First-principles data

| Compound | Case | Theory | Remark | Soft-mode frequency along the a axis [cm^-1] | Wavenumber of the soft transverse optical phonon polarised along b [cm^-1] | Frequency of the c-polarised soft phonon [cm^-1] | Fraction of the a-axis ionic permittivity due to the soft mode | Ratio of the soft-mode dielectric strength to the ionic permittivity along b | Soft-mode share of the c-axis lattice permittivity |
|---|---|---|---|---|---|---|---|---|---|
| perovskite-phase CaTiO<sub>3</sub> with Sr occupying 1 of the Ca sites and Hf occupying 1 of the Ti sites in 8 formula units | P1, one SQS, σ<sub>ij</sub> = 0, pseudocubic frame with a ≤ b ≤ c | r²SCAN+rVV10 | this method missed its lab check; the perovskite cell's tilts and polarity may come from its cation order; the cell is polar, so this may be a frozen ferroelectric's response | 49 | 105 | 105 | 0.61 | 0.34 | 0.20 |
| layered perovskite Sr<sub>4</sub>Ti<sub>3</sub>O<sub>10</sub> (Ruddlesden-Popper) with 2 La and 2 Na in place of Sr for every 2 formula units | lowest arrangement found, stress-free, space group Pc, the ideal Ruddlesden-Popper cell's axes a ≤ b | r²SCAN+rVV10 | this method missed its lab check; the Ruddlesden-Popper cell can't hold tilts that may lower it; the cell is polar, so this may be a frozen ferroelectric's response; its symmetry isn't settled; its force constants are noisier than usual | 134 | 134 | 231 | 0.17 | 0.17 | 0.12 |
| layered perovskite Sr<sub>4</sub>Ti<sub>3</sub>O<sub>10</sub> (Ruddlesden-Popper type) with Pb occupying 4 of the Sr sites in every 2 formula units | lowest-energy configuration located, stress-free cell, space-group symmetry P1, ideal RP axes chosen with a ≤ b | r²SCAN+rVV10 | this method missed its lab check; the cell is polar, so this may be a frozen ferroelectric's response; its symmetry isn't settled | 112 | 152 | 64 | 0.68 | 0.27 | 0.22 |
| perovskite SrZrO3 with 1 Zr for Sr and 1 Sr vacancy in 8 formula units | lowest arrangement found, stress-free, space group Pmm2, pseudocubic axes a ≤ b ≤ c | PBEsol | the same calculation in r2SCAN+rVV10 missed its lab check; the cell is polar, so this may be a frozen ferroelectric's response | 39 | 73 | 194 | 0.50 | 0.14 | 0.29 |
| perovskite SrTiO3 with 2 Nd for Sr and 2 Al for Ti in 8 formula units | one quasi-random cell, stress-free, space group Amm2, pseudocubic axes a ≤ b ≤ c | LDA | the same calculation in r2SCAN+rVV10 missed its lab check; functionals disagree on whether it's polar; the cell is polar, so this may be a frozen ferroelectric's response; omits the quantum motion that keeps real SrTiO3 non-polar | 62 | 58 | 58 | 0.85 | 0.14 | 0.14 |
| rock-salt CaO with 4 Mg for Ca in 16 formula units | one quasi-random cell, stress-free, space group Cm, pseudocubic axes a ≤ b ≤ c | PBEsol | the same calculation in r2SCAN+rVV10 missed its lab check | 246 | 246 | 85 | 0.11 | 0.11 | 0.48 |
| rocksalt MgO with 2 Mg replaced by Cd in a supercell of 16 formula units | one quasi-random cell, stress-free, space group Fmmm, pseudocubic axes a ≤ b ≤ c | r²SCAN+rVV10 | this method missed its lab check | 314 | 314 | 303 | 0.20 | 0.20 | 0.18 |
| perovskite-phase CaTiO<sub>3</sub> with Sr occupying 1 of the Ca sites and Zr occupying 1 of the Ti sites in 8 formula units | P1, one SQS, σ<sub>ij</sub> = 0, pseudocubic frame with a ≤ b ≤ c | r²SCAN+rVV10 | this method missed its lab check; the perovskite cell's tilts and polarity may come from its cation order; the cell is polar, so this may be a frozen ferroelectric's response | 78 | 85 | 109 | 0.24 | 0.33 | 0.12 |